Computed values

Crystal  Symmetry  Theory  Result
Zr<sub>3</sub>Ti<sub>4</sub>As<sub>4</sub>  Immm, No. 71  DFT-r2SCAN  interband imaginary permittivity ε″ at 0.5 eV 42; interband imaginary permittivity ε″ at 0.75 eV 37; interband imaginary permittivity ε″ at 1 eV 31; interband imaginary permittivity ε″ at 1.25 eV 29; interband imaginary permittivity ε″ at 1.5 eV 26; interband imaginary permittivity ε″ at 2 eV 19
HfNbCu  P4/nmm, No. 129  DFT-r2SCAN  interband imaginary permittivity ε″ at 0.5 eV 41; interband imaginary permittivity ε″ at 0.75 eV 30; interband imaginary permittivity ε″ at 1 eV 26; interband imaginary permittivity ε″ at 1.25 eV 26; interband imaginary permittivity ε″ at 1.5 eV 21; interband imaginary permittivity ε″ at 2 eV 24
PdBi3  Im-3  r2SCAN+rVV10  interband imaginary permittivity ε″ at 3 eV 14; interband imaginary permittivity ε″ at 5 eV 4.8
Ba<sub>4</sub>Al<sub>3</sub>Ge<sub>5</sub>  P-6m2, No. 187  DFT-r2SCAN  interband imaginary permittivity ε″ at 3 eV 12; interband imaginary permittivity ε″ at 5 eV 7.0